## Mo$_8$Rh$_4$Al$_3$Ni (I4/mmm)
DFT-HSE06 results
remark: doubtful: it includes the strain energy of another functional's geometry
excess enthalpy over a mechanical mixture of P4/mmm Mo$_2$RhAl and P4/mmm Mo$_2$RhNi: -10.73 meV atom⁻¹